Computed values

crystal; space group; system; method; remark; result
InAu₂Sb(100) slab; Pmmn; 6.5 Å film; DFT-r2SCAN; doubtful: it includes the strain energy of another functional's geometry; surface energy 0.68 J/m2
CsCuS; Cmcm; P substituting for S, 1 in 12; SOGGA; -; "net spin moment of the cell 0.999 μB; largest spin moment on one atom 0.227 μB"
Al₆N₅As; R3; As-site Se, 1 in 4; DFT-HSE06; -; "theoretical widest gap near the Fermi level 3.176 eV; theoretical gap between filled and empty levels 0.000 eV"
Sc₂PBi; P6₃/mmc; -; DFT-HSE06; -; theoretical band gap 0.00 eV
TaS2; R-3m; Mg substituting for Ta, 1 in 8; rVV10; doubtful; density of states within about 0.4 eV of the Fermi level 0.384 states/eV per atom
BiInS₃; Pnma; Bi-site Cd, 1 in 8; DFT-r2SCAN; -; substitution energy 1.13 eV
IrSn; P-3m1; Ir-site Li, 1 in 18; DFT-r2SCAN; -; substitution energy -0.27 eV
BeGeN₂(010) slab; Pna2₁; 8.9 Å film; vdW-DF2; -; ionization potential 6.41 eV
Rh₄Co₅(110) slab; I4/mmm; 10.8 Å film; rMS-RPBEl; -; magnetic moment 1.38 μB/atom
ordered Mg₀.₅Zn₀.₅TiPd₂; R-3m; neutral Ti vacancy, 32-atom cell, from the pure elements; DFT-r2SCAN; -; formation energy 1.87 eV
Cu2InAlO4; Pmma; neutral Cu-on-In antisite, 32-atom cell; AK13; -; "net spin moment of the cell 2 μB; largest spin moment on one atom 0.730 μB"
ordered Hf₀.₇₅Zr₀.₂₅Co; R-3m; -; DFT-r2SCAN; -; "density of states within about 0.4 eV of the Fermi level 0.469 states/eV per atom; spin polarisation near the Fermi level 63.47 %; largest spin moment on one atom 1.441 μB"
RbCaH6N3; C2/c; neutral N vacancy (4-fold site), 44-atom cell, from the pure elements; DFT-HSE06; doubtful: it includes the strain energy of another functional's geometry; formation energy 3.03 eV
CuSnBiTe3; P21/m; -; DFT (LDA); -; density of states within about 0.4 eV of the Fermi level 0.248 states/eV per atom
Ti3Cu; Pm-3m; W substituting for Ti, 1 in 24; DFT-r2SCAN; -; density of states within about 0.4 eV of the Fermi level 1.327 states/eV per atom
ZrNH(110) slab; F-43m; 3.5 Å film; DFT-r2SCAN; -; electron affinity 2.28 eV